Simulation summary

| Crystal | Space group | Case | Theory | Crossing-point barrier for nonradiative multiphonon hole capture by the center in charge state -1 [eV] |
|---|---|---|---|---|
| yavapaiite-type BaGe(PO4)2 | C2/m, #12 | Sb substitutional on Ge (Sb_Ge) | r2SCAN with HSE06 band edges | 0.47 |